Computed values

We ran HSE06 with spin–orbit coupling on p-type transport in Ca$_4$PNSe (Cmcm, #63) and found that its S at carrier concentration 1e+18 cm⁻³ and T = 300 K is 449 μV/K, its S at carrier concentration 1e+19 cm⁻³ and T = 300 K is 263 μV/K, its S at carrier concentration 1e+20 cm⁻³ and T = 300 K is 115 μV/K and its S at carrier concentration 1e+21 cm⁻³ and T = 300 K is 42 μV/K.

We ran DFT-r2SCAN on Na3Ca3AlP4 (P63mc) (remark: signs depend on the cell's orientation) and found that its second-order nonlinear coefficient d$_{33}$ is 21.9 pm/V and its second-order nonlinear coefficient d$_{31}$ is -11.4 pm/V.

We ran HSE06 with spin–orbit coupling on CdGa$_4$Sb$_4$S (R3m, #160) and found that its intrinsic σ/τ along the a axis at 300 K is 1.7e-05 ×10¹⁸ per Ω m s, its intrinsic σ/τ along the a axis at 600 K is 0.0094 ×10¹⁸ per Ω m s, its intrinsic σ/τ along the a axis at 900 K is 0.097 ×10¹⁸ per Ω m s, its intrinsic c-axis conductivity per unit relaxation time (σ$_c$/τ) at T = 300 K is 1e-05 ×10¹⁸ per Ω m s, its intrinsic c-axis conductivity per unit relaxation time (σ$_c$/τ) at T = 600 K is 0.0056 ×10¹⁸ per Ω m s and its intrinsic c-axis conductivity per unit relaxation time (σ$_c$/τ) at T = 900 K is 0.054 ×10¹⁸ per Ω m s.

When Cs2Se (Pnma) (at 300 K) is calculated with r²SCAN+rVV10, the κ$_L$ along a in a single 100 nm grain is 0.34 W/(m K), the grain-interior phonon thermal conductivity parallel to b at 100 nm grain size is 0.38 W/(m K) and the lattice contribution to the thermal conductivity along c within one grain of size 100 nm is 0.41 W/(m K).